Calculated properties

We ran r²SCAN+rVV10 with PBEsol's Born charges and ε∞ on the layered Ruddlesden-Popper perovskite Sr4Sn3O10 (σ = 0, SG P21/c, aristotype RP axes with a ≤ b, single-domain, T = 0 K, constant strain) (remark: the Ruddlesden-Popper cell can't hold tilts that may lower it) and found that its εa(0) is 17.3, its static permittivity εb is 17.3 and its static dielectric constant along c is 13.4.